Within r²SCAN+rVV10, KAgPuTe3 [Cmcm] is found to have a me* of 6.10 m0. Within r²SCAN+rVV10, As3Ba8Br4P [R-3m, no. 166] is found to have a me* of 0.47 m0. AmBaO8P2 [C2/c, no. 15] was studied in DFT (r2SCAN), where its me* equals 5.40 m0. Cs2S2SeV [C2/m, no. 12] was studied in r²SCAN+rVV10, where its me* equals 3.80 m0. LaFe3(BO3)4 [R32] was studied in r²SCAN+U, where its me* equals 44.00 m0. Within r²SCAN+rVV10, Fr2PCl5 [I4mm] is found to have a me* of 1.00 m0. CrLiS2 [P-3m1, no. 164] was studied in DFT (r2SCAN), where its me* equals 1.40 m0. Within DFT (r2SCAN), NaO2Pu [C2/c, no. 15] is found to have a me* of 6.80 m0.